{"compound": "BaGaGe", "space_group": "P-6m2", "method": "MACE-MPA-0 (machine-learned potential)", "remark": "doubtful: the cell and its end members may not have kept one structure", "ΔE_mix vs. P6/mmm BaGa2 and P6/mmm BaGe2 [meV per atom]": -65.85}